{"formula": "orthorhombic LaScO₃(100) on a cubic FeCo(110) substrate", "xc": "r2SCAN+rVV10", "remark": "this method missed its lab check", "out-of-plane high-frequency dielectric constant of the film": 4.65}
{"formula": "cubic HfN(100) on a low-BaSi₂O₅(100) substrate", "xc": "r2SCAN+rVV10", "shortest interatomic distance across the interface [Å]": 2.41, "interface dipole (ID) [eV]": 2.52}
{"formula": "sodium interstitial at the interface between SiO₂ and the Si₀.₅Ge₀.₅(001) substrate", "case": "1.62×10¹⁴ atoms/cm²", "xc": "HSE", "remark": "a nearly equal site gives another shift; energies inside the insulator are largely the cost of charging the slab; a lone dopant may differ; an idealized interface; this method failed its lab check", "energy difference, bulk interstitial in Si₀.₅Ge₀.₅ minus principal interface site [eV]": 1.88, "energy of an interstitial at the interface relative to the main interface site [eV]": 0.00}
{"formula": "orthorhombic GdScO₃(100) on a cubic CeO₂(110) substrate", "xc": "r2SCAN+rVV10", "work of separation W_sep [J/m2]": 1.55, "shortest interatomic distance across the interface [Å]": 2.19, "interface dipole (ID) [eV]": 0.43}
{"formula": "trigonal Ta₂C(0001) on a hexagonal BN(0001) substrate", "xc": "r2SCAN+rVV10", "shortest interatomic distance across the interface [Å]": 2.24, "interface dipole (ID) [eV]": 1.40}
{"formula": "Cmc21 Bi2GeO5(100) on I-42m Cu2HgGeS4(001)", "xc": "r2SCAN+rVV10 with HSE06 band edges", "valence band lineup (Bi₂GeO₅ measured from Cu₂HgGeS₄) [eV]": -2.96}
{"formula": "Cmcm ScGe(111) on P42/mnm TiO2(110)", "xc": "r2SCAN+rVV10", "remark": "this method failed a lab check: work of separation", "work of separation W_sep [J/m2]": 1.38}
{"formula": "Si(111) contacted by ErSi, with Zn segregation", "xc": "r2SCAN with HSE06 band edges", "remark": "this method failed its lab check; 4f levels left out", "n-type SBH [eV]": 0.44, "p-type SBH [eV]": 0.68}
{"formula": "junction between CaZrO₃ and LaₓBi₁₋ₓScO₃ (x = 0.5), pseudomorphic on La₀.₅Bi₀.₅ScO₃(001)", "xc": "a dielectric-dependent hybrid + SOC", "remark": "this method failed a lab check: barrier for electrons", "conduction band lineup (La₀.₅Bi₀.₅ScO₃ measured from CaZrO₃) [eV]": -0.991}
{"formula": "P-4m2 CdZnTe2(100) [zincblende (110)] on I41/amd ScVO4(100)", "xc": "r2SCAN+rVV10 with HSE06 band edges", "valence band lineup (CdZnTe₂ measured from ScVO₄) [eV]": 3.59, "conduction band lineup (CdZnTe₂ measured from ScVO₄) [eV]": 0.98}
{"formula": "rhombohedral CaCN₂(011̄2) on an InSe(0001) (P6₃/mmc) substrate", "xc": "r2SCAN+rVV10", "work of separation W_sep [J/m2]": 0.32, "shortest interatomic distance across the interface [Å]": 3.22, "interface dipole (ID) [eV]": -0.14}
{"formula": "Ta2Ni on SiGe(001)", "xc": "r²SCAN", "interfacial energy γ [J/m2]": 0.16}